First-principles data

Calculations on a hexagonal In$_{3}$Cu$_{2}$Y$_{3}$(10-10) slab (space group P-62m) (6.5 Å slab) with PET-OMat-S (machine-learned potential) yield a surface energy σ of 1.15 J m⁻². With DFT-PBEsol, we obtain for the (100) surface of V2In (space group I4/mmm) (6.3 Å film) a density of states N(E) averaged over approximately E$_{F}$ ± 0.2 eV of 1.424 states/eV per atom. Calculations on a substitutional nitrogen impurity at the oxygen site in orthorhombic PdAg$_{2}$O$_{2}$ (space group Immm) (with 7.14% nitrogen) with DFT (r2SCAN) yield a unit cell dimension a of 3.018 angstrom, a lattice parameter b of 4.533 angstrom, a lattice parameter c of 9.938 angstrom, a ⟨d⟩ from the doped site to its 4 NNs of 2.078 angstrom and a volume change per atom of -0.350 %. Calculations on a neutral O vacancy (next to 1 Mo) in Sr4MoAlO8 (space group Cmmm) (28-atom cell) with hybrid DFT (HSE06) (remark: doubtful: differences from other cells or methods may come from unequal k-meshes, smearings or other settings) yield a maximum local spin moment of 1.231 μB.